Simulation summary

Crystal & Space group & System & Method & Remark & Result \\
\hline
a-InGaZnO4 at a low density of 5.53 g/cm³ & - & O atom (bonded to 1 In and 2 Ga; 2.91 Å from the defect) at interstitial H (charge -1; as H on metal; nearest metals In at 1.8 Å, In at 2.3 Å, Ga at 3.2 Å, Zn at 3.5 Å and Ga at 3.5 Å) & LAK on r²SCAN geometries & such values missed their lab check; a learned potential made the glass; usually not the lowest form at this charge & ¹⁷O quadrupolar coupling constant C_Q 5.04 MHz \\
vacancy-compensated Y-doped Pca2₁ Hf0.5Zr0.5O2, Y on 6.25% of cation sites and vacancies on 1.56% of O sites & - & cell relaxed to zero stress, single Hf15Zr15Y2O63 SQS, all units switched together through Pbcm, oxygen penetrating the cation planes & r²SCAN+rVV10 & this method missed its lab check; real films switch at far lower fields & intrinsic coercive field for forward switching, from the steepest slope of the energy path 17.2 MV/cm; intrinsic coercive field for backward switching, from the steepest slope of the energy path 15.9 MV/cm \\
H-terminated Si(110) except at the reaction site & - & reaction GeH4(g) → GeH3* + H* (dissociative adsorption; GeH3 goes to the Si atom and H to the Ge atom) at two bonded surface atoms (bare Si and bare Ge), 1.25 nm² supercell & HSE06-D3(BJ)//r²SCAN+rVV10 & not checked against measurements; one fragment hasn't reached its own site; other bonds change too & reaction energy from separated reactants to product -0.88 eV \\
molybdenum phosphide (MoP) & P-6m2 & freestanding nanowire (growth direction [0001], diameter 1.18 nm), modeled as a periodic Mo12P12 cell of 24 atoms & r²SCAN & - & mean bond-length relaxation (d_relaxed − d_ideal)/d_ideal from the ideal cut -1.2 %; max. NW cross-sectional width (nucleus to nucleus) 9.7 Å \\
β-Si3N4(0001) surface with 6.0 NH2 groups and 6.0 NH groups per nm² & - & etch step (*N)2SnF2 + HCl(g) → (*N)SnClF2 + *NH (HCl breaking the Sn-N back bond; once the site has reacted with 1 HF; Sn in place of the reacting Si atom; the site also has a dative bond to *NH2), cell area 1.50 nm² & HSE06-D3(BJ)//r²SCAN+rVV10 & not checked against measurements; other bonds change too & reaction energy E_rxn of product formation at the best site located, referenced to infinitely separated reactants -1.24 eV \\
baddeleyite-type hafnium oxide & - & Ni atom occupying a Hf lattice site, spin state with total moment 2 μB for defect charge -2 and 1 μB for defect charge -3 & HISS & a lower electronic state was found; such values missed their lab check & relaxation energy in charge state -2, from the equilibrium geometry of charge state -3 1.62 eV; relaxation energy in charge state -3, from the equilibrium geometry of charge state -2 1.49 eV \\
4H-SiC & P63mc & N on C's site next to P on C's site, 4H polytype, charge +1, spin 1/2, on the hexagonal site of C and the hexagonal site of C, about C1 symmetry, nucleus: C with 4 Si at 1.87 to 1.89 Å, 3.26 Å from the atom with the most spin & HSE06 & sensitive to the k-mesh; rough, as it's sensitive to the k-mesh & ¹³C isotropic hyperfine parameter a_iso 24.4 MHz; dipolar part of the ¹³C hyperfine interaction, (A∥ − A_iso)/2 1.70 MHz \\
amorphous In-Ga-Zn oxide (In:Ga:Zn = 2:3:1) & - & O atom (bonded to 1 In, 1 Ga and 2 Zn; to 1 In, 1 Ga and 1 Zn without the defect; 3.67 Å from the defect) at an O vacancy holding two H (charge 0; as two H on metals; the missing O was bonded to 2 In, 1 Ga and 1 Zn; nearest metals In at 1.8 Å, Ga at 2.1 Å, Zn at 2.4 Å, In at 2.4 Å and In at 3.4 Å) & LAK on r²SCAN geometries & such values missed their lab check; a learned potential made the glass & ¹⁷O quadrupolar coupling constant C_Q -4.20 MHz \\
clean tungsten (110) surface & - & reaction triazole → C2H2N3* + H* (by C-H scission; triazole = 1,2,4-triazole), surface cell area 1.13 nm² & rev-vdW-DF2//r²SCAN+rVV10 & not checked against measurements & energy change of reaction from isolated reactants to adsorbed products -2.45 eV \\
gas-phase dissociation IrCp(CO)(PH3)⁻ → Ir(CO)(PH3) + Cp⁻ & - & - & ωB97M-V//ωB97X-D3(BJ) & not checked against measurements; the ion is at best metastable; a dipole-bound anion wouldn't show in this basis & dissociation energy at 0 K 1.83 eV \\
adsorbed Ru monomer on a pseudomorphic Cu double layer on Co(0001) & - & - & RPBE & not checked against measurements; the added element's arrangement is assumed & lowest hopping diffusion barrier 0.051 eV \\
adsorbed BBB on Al/Ir-terminated IrAl(110) & - & - & rev-vdW-DF2 & - & net adsorbate charge (Bader partitioning of the electron density) -0.64 e; ΔΦ (after minus before adsorption) at one adsorbate per 1.02 nm² -0.04 eV; highest adsorbate normal-mode frequency (harmonic approximation) 1117 cm⁻¹ \\
the 180° domain wall on (31-40) in wurtzite AlN & - & an IDB* with a kink every 3½ cells, whose step moves those kinks, at +4% biaxial strain across the polar axis & PBEsol & not checked against measurements & domain wall energy 223 mJ/m²; areal energy barrier for rigid domain-wall motion by one step 82.8 mJ/m²; polarization change from one side of the DW to the other 227.6 μC/cm² \\
Me2NNH2 adsorbed on α-cristobalite SiO2(101) with 4.9 single silanols per nm² & - & associative (non-dissociative) adsorption at 0.61 nm⁻² & r²SCAN+rVV10 & - & smallest H-acceptor separation among surface-donated O-H···N hydrogen bonds 1.72 Å; largest change in N-H bond length on adsorption 0.011 Å; largest change in C-N bond length on adsorption 0.010 Å \\
isolated Rb⁰–Tc⁰ atom pair & - & lowest-lying state found, classical elastic scattering, repulsive part of the interaction, Rb initially at rest, vs. Tc lab kinetic energy & scalar-relativistic r²SCAN & not checked against measurements & nuclear stopping cross section per target atom at a projectile energy of 215 eV 509 eV Å²; nuclear stopping cross section per target atom at a projectile energy of 644 eV 974 eV Å²; nuclear stopping cross section per target atom at a projectile energy of 2146 eV 1770 eV Å²; nuclear stopping cross section per target atom at a projectile energy of 6437 eV 2760 eV Å² \\
gaseous H2NCH2CH2NH2 & - & name: ethylenediamine & ωB97X-D3(BJ) & - & E_ZPE 3.045 eV \\
a free-standing (110) film of 4 cation layers cut from rutile (P42/mnm) TiO2 & - & 2×1 cell, with 2 NH3 taken up on each face per 38 Å² cell & one-shot HSE06 on r²SCAN+rVV10 orbitals and geometries & not checked against measurements; sensitive to the arrangement of H; the k-mesh can miss a band edge & IP (average of both sides) 5.42 eV \\
amorphous multicomponent oxide with In, Ga and Zn cations in a mole ratio of 4:1:1 & - & O atom (bonded to 3 In at 2.10 to 2.15 Å), sample 1, generated by quenching, no defect introduced & r²SCAN & such values missed their lab check; a learned potential made the glass & ¹⁷O quadrupolar coupling constant C_Q 5.61 MHz; EFG asymmetry parameter η 0.32 \\
one Au atom on free-standing single-layer 1H-MoS2 with a lone substitutional Nb on one Mo position & - & adatom binding site, substrate supercell of 81 atoms & HSE06+rVV10 on r²SCAN+rVV10 geometries & - & HOMO energy referenced to vacuum at the atom-bearing face -5.92 eV; ε_LUMO relative to E_vac on the atom's side -4.68 eV \\
gaseous TiMe & - & name: methyltitanium & PBE0-D3(BJ)//ωB97X-D3(BJ) & the doublet is spin-contaminated, so the true gap may differ much & doublet-state electronic energy with respect to the quartet state 0.46 eV \\
isolated C⁰–F⁰ atom pair & - & lowest-lying state found, classical elastic scattering, repulsive part of the interaction, vs. relative kinetic energy & scalar-relativistic MP2 & not checked against measurements & elastic momentum-transfer cross section Q_m at 100 eV 1.17 Å²; elastic momentum-transfer cross section Q_m at 300 eV 0.660 Å²; elastic momentum-transfer cross section Q_m at 1000 eV 0.258 Å²; elastic momentum-transfer cross section Q_m at 3000 eV 0.0853 Å² \\
gaseous GaH2(NHMe) & - & name: dihydrido(methylamido)gallium & binary-encounter-Bethe (BEB) theory on Hartree-Fock orbitals with an ωB97M-V threshold & not checked against measurements & maximum total electron-impact ionization cross section 9.00 Å²; incident electron energy at maximum ionization cross section 74 eV \\
amorphous multicomponent oxide with In, Ga and Zn cations in a mole ratio of 5:1:3 & - & Zn atom (bonded to 4 O at 1.91 to 2.07 Å), sample 1, generated by quenching, no defect introduced & r²SCAN with semicore states & such values missed their lab check; a learned potential made the glass & C_Q(⁶⁷Zn) -23.4 MHz \\
Al(110) + 1.1 F/nm² (adsorbed on the bare surface) & - & reaction F(g) → F(surface), 0.90 nm² supercell & RPBE//r²SCAN+rVV10 & r2SCAN+rVV10 missed its lab check & mean ΔE_rxn from zero up to this coverage -5.14 eV \\